Formula; Space group; System; Theory; Remark; Result
bare CoSi2(111), ending in a Si-Co-Si trilayer; -; C atom (bonded to 3 H and Al, and to Co of the surface) of intact adsorbed AlMe3, coverage 0.91 per nm²; PBEsol ΔSCF on r²SCAN+rVV10 geometries; "not checked against measurements; at best metastable, as a reacted form is lower"; C 1s binding energy plus the adsorbate-free surface's work function, minus the 1s binding energy of C bonded to 3 H and Al in gaseous AlMe3 -0.45 eV
Ru; P63/mmc; N atoms randomly occupying interstitial sites, 6.2 defects per 100 lattice sites; r²SCAN on PBEsol geometries; -; g(EF), electronic density of states per atom at the Fermi level 0.78 states/(eV atom)
amorphous Ga-Zn-O with Ga:Zn = 5:1; -; "Ga atom (bonded to 5 O; 3.63 Å from the defect) at interstitial H (charge -1; as H on metal; nearest metals Zn at 1.7 Å, Ga at 1.7 Å, Zn at 3.1 Å, Ga at 3.2 Å and Zn at 3.2 Å)"; LAK on r²SCAN geometries; "such values missed their lab check; a learned potential made the glass; usually not the lowest form at this charge; includes a lasting rearrangement of the glass"; ⁷¹Ga quadrupole coupling C_Q (eQV_zz/h) 12.7 MHz
Si–N bond cleavage by aqueous HF2⁻ in the silicon nitride cluster model Si(NH2)F2-NH2; -; plus 3 explicit H2O, etchant conc. 1 M, proceeding associatively; PBE0-D3(BJ)/SMD//B3LYP-D4; this method missed its lab check; "Gibbs free energy of association of the separated reactants into the reactant complex at 25 °C 27.0 kJ mol⁻¹; ΔG‡(TS1) vs. separated reactants (Si–F formation, 25 °C) 39.1 kJ mol⁻¹; Gibbs free energy of the first intermediate (adduct) relative to the separated reactants at 25 °C -1.7 kJ mol⁻¹; Gibbs energy ΔG at 25 °C of transition state 2 (2 hydrogen transfers) referenced to infinitely separated reactants 0.9 kJ mol⁻¹; ΔG(IM2) relative to isolated reactants (adduct, T = 25 °C) -33.0 kJ mol⁻¹; ΔG‡ for Si-F bond formation via TS3 measured from the separated reactants at 25 °C 3.7 kJ mol⁻¹"
β-N4Si3; P63/m; Al-O pair (Al_Si–O_i), charge state +1, total spin 1, approximate point group C1; r²SCAN on HSE06 geometries; -; "combined contribution of all aluminum atoms to the net spin magnetisation -0.01 electrons; combined contribution of all nitrogen atoms to the net spin magnetisation 1.65 electrons; combined contribution of all oxygen atoms to the net spin magnetisation 0.37 electrons; combined contribution of all silicon atoms to the net spin magnetisation -0.01 electrons"
GaInO4Zn; R3m; O vacancy, ordered cell, site: O (nearest neighbors 1 Zn, 3 In), charge state: +2, defect conc.: 1e20 cm^-3, carrier scattering excluded, directional avg.; PBEsol (partly with r²SCAN force constants) + T-matrix and Boltzmann transport; "the same calculation in r2SCAN missed its lab check on dopants that give free carriers; the defect's scattering is probably a little low; the real, disordered material conducts heat much less well; a lower structure may have been missed; this charge state may not be the stable one"; "lattice thermal conductivity at 300 K with a boundary scattering length of 20 nm 4.77 W/(m·K); lattice thermal conductivity at 300 K with a boundary scattering length of 100 nm 7.90 W/(m·K); lattice thermal conductivity at 300 K with a boundary scattering length of 1000 nm 13.1 W/(m·K)"
NTi; Fm-3m; shear displacement of 1/6[-1-12] across the (111) slip plane; r²SCAN; not checked against measurements; "unstable stacking fault energy γ_usf with relaxation only normal to the slip plane 1673 mJ/m²; fractional slip displacement at the energy maximum, relaxed only along the plane normal 0.6; ideal shear strength (atoms relaxed only normal to the slip plane) 26.73 GPa; GSFE at full slip (normal relaxation only) 1082 mJ/m²"
H2* + I* → HI* + H* on Al3Ta (110), Al-terminated surface; -; -; optB88-vdW//rev-vdW-DF2; the same calculation in rev-vdW-DF2 missed its lab check; activation energy relative to the separately adsorbed reactants 1.62 eV
reaction Mo(s) + H2O2(g) → MoO2(s) + H2(g); -; -; rev-vdW-DF2; not checked against measurements; "electronic contribution to the reaction energy -4.86 eV; free energy of reaction, ΔGr, at 200 °C and a partial pressure of 1 bar for each gas -4.71 eV; free energy of reaction, ΔGr, at 300 °C and a partial pressure of 1 bar for each gas -4.64 eV; free energy of reaction, ΔGr, at 400 °C and a partial pressure of 1 bar for each gas -4.57 eV"
Mo in place of one Pt atom in the top plane of the Pt(111) surface; -; -; rev-vdW-DF2; -; "perpendicular height of molybdenum measured from the outermost atoms of the clean surface -0.18 Å; Mo offset from the lattice site 0.18 Å; minimum Mo–Pt interatomic distance 2.63 Å; Bader effective charge of Mo 1.16 e; largest atomic displacement in the host lattice 0.07 Å"
fcc Cu(111) / L12 Al3Zr(111) junction; -; stacking from bottom to top, 16:3 coincidence cell, strain ≤ 0.5%, close-packed rows rotated by 30° from one crystal to the next; RPBE; "the same calculation in r2SCAN missed its lab check; an idealized interface"; W_adh, Al3Zr on Cu 1.91 J/m2
gas-phase dissociative electron attachment e⁻ + InMe(SiH3) → In(SiH3)⁻ + CH3; -; -; CCSD(T)//ωB97X-D3(BJ); not checked against measurements; thermochemical threshold at 0 K 0.46 eV
aqueous reaction with reactants CH3C(O)OOH and GeH2(GeH3)2 and products CH3COOH and GeH2(GeH3)(OGeH3); -; solutes in molecular (undissociated) form, 1 M in pure water, implicit solvation only; r²SCAN-D4/SMD//B3LYP-D4; checked against only a few measurements; Gibbs free energy change for the reaction at 25 °C -328.3 kJ mol⁻¹
gas-phase reaction MeCpH → MeCp + H; -; MeCpH: 1-methylcyclopentadiene; a collision-limit estimate on PBE0-D3(BJ) with Lindemann falloff; not checked against measurements; decadic logarithm of the maximum rate coefficient in s⁻¹ at 300 °C in 100 Pa of N2 -12.4
SiO2/Si(001) interface; -; Si dangling bond (backed by three Si, a model of the Pb1 centre) near the interface, 0.6 Å into the Si from interface 2, total charge +1, reaction: Si-H → bare Si + H in a nearby bond; HISS + transition-state theory with a kT/h prefactor; "one path at one site in one model; the same calculation in HSE06 missed its lab check"; "log10(k_rev/s⁻¹) with zero-point energy correction at 125 °C 3.4; log10(k_rev/s⁻¹) with zero-point energy correction at 400 °C 7.5"
a-Al2O3 on a-SiO2; -; "O atom (bonded to 1 Si at 1.61 Å and 1 Al at 1.72 Å with an angle of 122°; 4.0 Å from the defect's centre; 0.8 Å into the amorphous SiO2 from the interface) at interstitial H (charge -1; 0.3 Å into the amorphous SiO2 from the interface) in a stack"; r²SCAN ΔSCF on HSE06 geometries; "atoms' shifts narrowly missed their lab check; one small model of the interface; includes a wider rearrangement of the stack; atoms move off their sites; includes this model's interface dipole; not converged with the cell's size"; O 1s core-electron binding energy shift (ΔCEBE), zeroed at the interior average of the amorphous Al2O3 film without the defect -1.12 eV
amorphous In-Ga-Zn oxide (In:Ga:Zn = 1:3:6); -; "Ga atom (bonded to 4 O; 3.88 Å from the defect) at interstitial H (charge -1; as a hydroxyl; nearest metals Zn at 2.3 Å, Zn at 2.4 Å, Ga at 2.4 Å, Zn at 2.7 Å and Zn at 2.9 Å)"; r²SCAN; "not checked against measurements; a learned potential made the glass; metals trap two of the electrons, and in HSE06 such forms are almost never as stable as charge +1; without the cell's charged background, about 0.2 eV higher per unit of positive charge; with the core hole its sign may differ"; "Ga 1s binding energy shift in the initial-state approximation, relative to the Ga mean in the pristine film 0.10 eV; initial-state ΔBE(Ga 1s) vs. the same atom without the defect 0.02 eV"
anatase TiO2 supercell of 16 formula units with 2 Ti replaced by La and 1 O vacancy; -; zero-stress geometry in Pm, lowest-energy atomic arrangement found, directions of the perfect anatase cell, taking a ≤ b; DFT-LDA; "the same calculation in r2SCAN+rVV10 missed its lab check; the anatase cell is partly reconstructed; functionals give different space groups; the cell is polar, so this may be a frozen ferroelectric's response"; "frequency of the soft mode polarized along a 37 cm⁻¹; wavenumber of the soft transverse optical phonon polarised along b 264 cm⁻¹; frequency of the c-polarised soft phonon 315 cm⁻¹; soft-mode fraction of the ionic dielectric constant along a 0.16; fraction of the b-axis ionic permittivity due to the soft mode 0.33; fraction of the c-axis ionic permittivity due to the soft mode 0.20"
hydroxylated α-Al2O3(0001) termination with 15.3 μ-OH/nm²; -; "C atom (bonded to 3 H and C; one of 8 alike) of intact adsorbed Ti(OiPr)4, surface coverage 0.73 nm⁻²"; r²SCAN ΔSCF on r²SCAN+rVV10 geometries; not checked against measurements; "core-level C 1s binding-energy shift (relative to C bonded to 3 H and C in gaseous Ti(OiPr)4) -0.60 eV; initial-state part of the C 1s shift (relative to C bonded to 3 H and C in gaseous Ti(OiPr)4) 0.19 eV; final-state (screening) part of the C 1s shift (relative to C bonded to 3 H and C in gaseous Ti(OiPr)4) -0.79 eV"
amorphous HfO2 layer between (001)-oriented TiN electrodes with an additional 5.2 oxygen atoms per square nanometre; -; "N atom (bonded to 5 Ti at 2.06 to 2.10 Å; 3.0 Å from the defect's centre; 4.3 Å into the electrode from the electrode's outer plane) at an N vacancy (4.3 Å into the electrode from the electrode's outer plane) in a stack"; LAK ΔSCF on r²SCAN geometries; "atoms' shifts narrowly missed their lab check; one small model of the interface; the stack has a lower, rebuilt form; includes a wider rearrangement of the stack"; "N 1s core-electron binding energy (CEBE) from the Fermi level, with one-line calibration to experiment 396.58 eV; ΔBE of N 1s (reference: mean line inside the electrode, defect absent) -0.66 eV"
*CH3OH → *CH2OH + *H on Rh(111) predosed with chlorine to 6.0 atoms nm⁻²; -; slab cell with a surface area of 1.01 nm²; harmonic transition-state theory on rev-vdW-DF2; this method missed its lab check on clean surfaces' barriers; "base-10 logarithm of the forward reaction rate constant in s⁻¹ at 200 °C 5.3; base-10 logarithm of the forward reaction rate constant in s⁻¹ at 300 °C 6.5; base-10 logarithm of the forward reaction rate constant in s⁻¹ at 400 °C 7.4; log10 of the site-normalized backward rate constant in s⁻¹ at unit coverages, 300 °C 7.9"
conversion of adsorbed CoCl2 and adsorbed zinc into adsorbed CoCl and adsorbed ZnCl on Co(0001); -; -; harmonic transition-state theory on RPBE//rev-vdW-DF2; "the saddle is only one stage's, and another may be higher; DFT didn't follow the whole path; the saddle is mainly another motion than the bond's breaking"; "log10 of the forward rate constant in s⁻¹ at 200 °C, per site at unit coverages 13.0; log10 of the forward rate constant in s⁻¹ at 300 °C, per site at unit coverages 13.1; log10 of the forward rate constant in s⁻¹ at 400 °C, per site at unit coverages 13.1; log10 of the site-normalized backward rate constant in s⁻¹ at unit coverages, 300 °C 9.1"
amorphous indium gallium zinc oxide with an atomic ratio of In:Ga:Zn = 1:2:1; -; "O atom (bonded to 1 In and 2 Ga; 3.95 Å from the defect) at an O vacancy holding two H (charge 0; as two H on metals; the missing O was bonded to 1 Ga and 3 Zn; nearest metals Zn at 1.7 Å, Zn at 1.9 Å, Zn at 1.9 Å, Ga at 2.4 Å and In at 3.5 Å)"; r²SCAN; "not checked against measurements; a learned potential made the glass; includes a lasting rearrangement of the glass; with the core hole its sign may differ"; "O 1s binding energy shift in the initial-state approximation, relative to the O mean in the pristine film 0.10 eV; initial-state ΔBE(O 1s) vs. the same atom without the defect 0.02 eV"
the reaction TiHCl3* + H* → TiCl3* + H2* on Al-terminated Al3Ti(110); -; -; RPBE//rev-vdW-DF2; this method puts whole depositions too far uphill; reaction energy with each species adsorbed separately 0.37 eV